First-principles data

Formula & Space group & Functional & Average volume per atom [A^3/atom] \\
\hline
tetragonal ThUSb$_2$N$_2$ & P4/nmm & r2SCAN & 22.5 \\